Simulation summary

Formula, Case, Method, Remark, +1/0 trap level above the Al₀.₂₅Ga₀.₇₅N valence band edge [eV]
Ga_Si near the Si₃N₄/Al₀.₂₅Ga₀.₇₅N polar-face interfaces, "1.9 Å deep in a-Si₃N₄ beyond interface no. 1 (metal-polar Al₀.₂₅Ga₀.₇₅N(0001)), site bound to 4 N", TASK, one site in one model; a metastable level in HSE06; includes a wider rearrangement of the stack; involves a charge at which the stack's own anions bond to each other; the defect moves or rebonds away from this site; the same calculation in HSE06 missed its lab check, 1.19
H_i near the Al₂O₃/Al₀.₂₅Ga₀.₇₅N(0001) interface, "4.6 Å inside the amorphous Al₂O₃ from interface 2, where it meets the N face (0001̄) of Al₀.₂₅Ga₀.₇₅N, charge +1 geometry bonded to 1 O, charge -1 geometry bonded to 2 Al", r²SCAN, one site in one model; one charge is only metastable; its depth differs with its charge; the same calculation in HSE06 missed its lab check, 4.10
H_i near the SiO₂/Al₀.₂₅Ga₀.₇₅N interfaces (polar faces of Al₀.₂₅Ga₀.₇₅N), "d = 1.5 Å into a-SiO₂ from the metal-polar (0001) Al₀.₂₅Ga₀.₇₅N interface (#1), bound to 1 N (q = +1) and to 1 Al (q = -1)", HISS, "one site in one model; a metastable level in HSE06; the H stays a proton, with its electrons on the stack's own atoms; its depth differs with its charge; the same calculation in HSE06 missed its lab check", 4.06